Simulation summary

At the GGA-PBEsol level, Pt2Si [I4/mmm] (+3.6% uniaxial strain along [100], other dimensions held) shows a mean distance to the nearest neighbour of 2.470 Å, a shortest distance from Pt to its first shell of neighbours of 2.470 Å and a longest distance from Pt to its first shell of neighbours of 2.993 Å.